Simulation summary

Within r2SCAN+rVV10, a Co2MnGe (110) (Fm-3m)/IrO2 (100) (P4_2/mnm) stack is found to have an ideal work of separation of 3.28 J m⁻², a shortest interatomic distance across the interface of 1.83 Å and a contact potential Vc of -1.50 eV.

Within r2SCAN+rVV10, a CuGaS2 (101) (I-42d)/AlInP2 (100) (P-4m2) [zincblende (110)] stack is found to have an ideal work of separation of 1.13 J m⁻², a shortest interatomic distance across the interface of 2.17 Å and a potential step due to the interface dipole of -0.0229 eV.

a Ni (001)/In2O3 (01−12) (corundum structure) stack was studied in r2SCAN+rVV10 (remark: this method failed a lab check: a work of adhesion's change between two substrates), where its ideal work of separation equals 2.32 J m⁻², its work of adhesion (lesser of the work of separation and twice the metal surface energy) equals 2.32 J m⁻² and its Young–Dupré contact angle equals 102 deg.

Within r2SCAN+rVV10, a Li3Sb (111) (Fm-3m)/Mg2Sn (111) (Fm-3m) stack is found to have an ideal work of separation of 1.16 J m⁻², a shortest interatomic distance across the interface of 2.81 Å and a potential step due to the interface dipole of -0.473 eV.

a GaN (11-20) (P6_3mc)/ScAl3N4 (010) (Cm) [wurtzite (11-20)] stack was studied in r2SCAN+rVV10, where its ideal work of separation equals 4.33 J m⁻², its shortest interatomic distance across the interface equals 1.89 Å and its potential step due to the interface dipole equals 1.28 eV.

Fm-3m TiN(100) on Fm-3m CaSe(100) was studied in r2SCAN+rVV10 (remark: this method failed a lab check: work of separation), where its ideal work of separation equals 0.521 J m⁻².

Within r2SCAN+rVV10, a Ru (10-11) (P6_3/mmc)/LiTaO3 (11-20) (R3c) stack (remark: this method failed a lab check: work of separation) is found to have an ideal work of separation of 1.82 J m⁻².

Within r2SCAN+rVV10, Fm-3m MgO(100) on F-43m InAs(110), fit 2 is found to have an ideal work of separation of 0.288 J m⁻², a shortest interatomic distance across the interface of 3.05 Å and a potential step due to the interface dipole of -0.228 eV.

Within r2SCAN+rVV10, a W (100) (Im-3m)/ZrN (100) (Fm-3m) stack is found to have an ideal work of separation of 6.32 J m⁻², a shortest interatomic distance across the interface of 2.14 Å and a contact potential Vc of 2.03 eV.

a Pb2O3 (10-1) (P2_1/c)/PbZrO3 (100) (Pbam) stack, coincidence cell 2 was studied in r2SCAN+rVV10, where its ideal work of separation equals 0.691 J m⁻², its shortest interatomic distance across the interface equals 2.21 Å and its potential step due to the interface dipole equals -0.0302 eV.

a Ga (111) (Cmce)/In4Sn3O12 (100) (P-1) stack was studied in r2SCAN+rVV10 (remark: this method failed a lab check: work of separation), where its ideal work of separation equals 1.51 J m⁻².

a CaO (100) (Fm-3m)/Bi2TeO6 (010) (Cmce) stack was studied in r2SCAN+rVV10, where its ideal work of separation equals 1.23 J m⁻², its shortest interatomic distance across the interface equals 2.24 Å and its potential step due to the interface dipole equals -3.01 eV.

Within r2SCAN+rVV10, P63/mmc Ti(0001) on R-3m B6P(01-12), fit 2 (remark: this method failed a lab check: work of separation) is found to have an ideal work of separation of 4.95 J m⁻².

I41/amd TiO2(101) on Fm-3m K2Pt(110) was studied in r2SCAN+rVV10, where its ideal work of separation equals 1.06 J m⁻², its shortest interatomic distance across the interface equals 2.39 Å and its potential step due to the interface dipole equals 2.61 eV.

a BaAg2 (011) (Imma)/TiAl3 (101) (I4/mmm) stack was studied in r2SCAN+rVV10, where its ideal work of separation equals 1.80 J m⁻², its shortest interatomic distance across the interface equals 2.51 Å and its contact potential Vc equals -2.16 eV.

Within r2SCAN+rVV10, a RuO2 (101) (P4_2/mnm)/InP (110) (F-43m) stack (remark: this method failed a lab check: work of separation) is found to have an ideal work of separation of 1.16 J m⁻².

Within r2SCAN+rVV10, a V2AlC (0001) (P6_3/mmc)/TiO2 (101) (I4_1/amd) stack (remark: this method failed a lab check: work of separation) is found to have an ideal work of separation of 2.54 J m⁻².

a Re (0001)/Ta2C (01−11) (anti-CdI2 type) stack was studied in r2SCAN+rVV10, where its ideal work of separation equals 4.66 J m⁻², its work of adhesion (lesser of the work of separation and twice the metal surface energy) equals 4.66 J m⁻², its Young–Dupré contact angle equals 63.1 deg and its vertical distance across the interface equals 2.09 Å.

a PbF2 (110) (Fm-3m)/MnF2 (100) (P4_2/mnm) stack was studied in r2SCAN+rVV10, where its ideal work of separation equals 0.554 J m⁻², its shortest interatomic distance across the interface equals 2.07 Å and its potential step due to the interface dipole equals -1.45 eV.

Within r2SCAN+rVV10, an Au (111) (Fm-3m)/KI (100) (Fm-3m) stack (remark: this method failed a lab check: work of separation) is found to have an ideal work of separation of 0.484 J m⁻².

a Rh (001)/ZrO2 (001) (baddeleyite structure) stack was studied in r2SCAN+rVV10 (remark: this method failed a lab check: a work of adhesion's change between two substrates), where its ideal work of separation equals 1.78 J m⁻², its work of adhesion (lesser of the work of separation and twice the metal surface energy) equals 1.78 J m⁻² and its Young–Dupré contact angle equals 115 deg.

a NaBr (100) (Fm-3m)/Sr2TiO4 (001) (I4/mmm) stack was studied in r2SCAN+rVV10, where its ideal work of separation equals 0.352 J m⁻², its shortest interatomic distance across the interface equals 2.36 Å and its potential step due to the interface dipole equals 0.910 eV.

a ZrS3 (001) (P2_1/m)/ScTaO4 (110) (P2/c) stack was studied in r2SCAN+rVV10, where its ideal work of separation equals 0.405 J m⁻², its shortest interatomic distance across the interface equals 3.09 Å and its potential step due to the interface dipole equals -0.777 eV.

an Ir (001)/BeO (11−20) (wurtzite type) stack was studied in r2SCAN+rVV10 (remark: this method failed a lab check: a work of adhesion's change between two substrates), where its ideal work of separation equals 1.09 J m⁻², its work of adhesion (lesser of the work of separation and twice the metal surface energy) equals 1.09 J m⁻² and its Young–Dupré contact angle equals 134 deg.

Within r2SCAN+rVV10, a PbS (110) (Fm-3m)/Y2O3 (110) (Ia-3) stack is found to have an ideal work of separation of 0.794 J m⁻², a shortest interatomic distance across the interface of 2.27 Å and a potential step due to the interface dipole of 0.981 eV.

a Pb3O4 (110) (Pbam)/SrGd2O4 (100) (Pnma) stack was studied in r2SCAN+rVV10, where its ideal work of separation equals 0.752 J m⁻², its shortest interatomic distance across the interface equals 2.61 Å and its potential step due to the interface dipole equals 0.748 eV.

a NaBr (100) (Fm-3m)/Ag2SiS3 (001) (P2_1/c) stack was studied in r2SCAN+rVV10, where its ideal work of separation equals 0.271 J m⁻², its shortest interatomic distance across the interface equals 2.84 Å and its potential step due to the interface dipole equals -0.411 eV.

Within r2SCAN+rVV10, Fm-3m NaCl(100) on R-3m NaErS2(10-14), fit 3 is found to have an ideal work of separation of 0.251 J m⁻², a shortest interatomic distance across the interface of 2.93 Å and a potential step due to the interface dipole of -0.502 eV.

a ZnSe (110) (F-43m)/Ba3MgNb2O9 (11-20) (P-3m1) stack was studied in r2SCAN+rVV10, where its ideal work of separation equals 0.874 J m⁻², its shortest interatomic distance across the interface equals 1.98 Å and its potential step due to the interface dipole equals 1.33 eV.

Within r2SCAN+rVV10, a 6H SiC (0001)B/ZrO2 (111) (Fm-3m) stack is found to have an ideal work of separation of 2.54 J m⁻², a shortest interatomic distance across the interface of 1.95 Å and a potential step due to the interface dipole of 1.67 eV.

Within r2SCAN+rVV10, a CrO2 (100) (P4_2/mnm)/Na (100) (Im-3m) stack, coincidence cell 2 is found to have an ideal work of separation of 2.85 J m⁻², a shortest interatomic distance across the interface of 2.21 Å and a contact potential Vc of 3.76 eV.

a Fe (110)/In2O3 (0001) (corundum structure) stack was studied in r2SCAN+rVV10 (remark: this method failed a lab check: a work of adhesion's change between two substrates), where its ideal work of separation equals 1.82 J m⁻², its work of adhesion (lesser of the work of separation and twice the metal surface energy) equals 1.82 J m⁻² and its Young–Dupré contact angle equals 111 deg.